Computed values

molybdenum (space group Im-3m, No. 229), interstitial S at the 1/2⟨111⟩ edge dislocation, Burgers vector 1/2⟨111⟩, line along ⟨112⟩, glide plane (110), one defect per 7.7 Å of line | RPBE on PBEsol geometries (remark: the same calculation in r2SCAN missed its lab check in other metals) | E_b to the dislocation, positive if attractive 4.40 eV